1. GeSe2 in non-crystalline form, one triplet O2 molecule, most stable site in a single supercell, center 3.32 Å from the nearest unperturbed host atom, shortest guest–host distance d(O–Se) = 3.17 Å, static: r2SCAN+rVV10 (remark: a learned potential made the glass; the search can miss sites where the gas takes an electron or reacts) maximum guest harmonic frequency in the frozen-host approximation 1560 cm⁻¹, rigid-host harmonic frequency ω of guest mode 2 (in descending order of frequency) 110 cm⁻¹, 3rd largest harmonic wavenumber of the guest species with the host immobilized 100 cm⁻¹, 4th highest harmonic frequency from the guest-only partial Hessian 70 cm⁻¹, 5th highest harmonic frequency from the guest-only partial Hessian 60 cm⁻¹, 6th highest harmonic frequency from the guest-only partial Hessian 40 cm⁻¹
2. HfAl2O5 in non-crystalline form, one Kr atom, at one cell's bottleneck, in a ring of 4 Al, 2 Hf and 6 O atoms, centred 1.14 Å from the nearest atom of the undisturbed glass, closest contact Kr to O 2.47 Å, at the transition state: r2SCAN+rVV10 (remark: a learned potential made the glass; bonds of the glass change; one of the path's saddles is unconfirmed, so the barrier may be too low; a lower path may be missing) maximum guest harmonic frequency in the frozen-host approximation 250 cm⁻¹, rigid-host harmonic frequency ω of guest mode 2 (in descending order of frequency) 170 cm⁻¹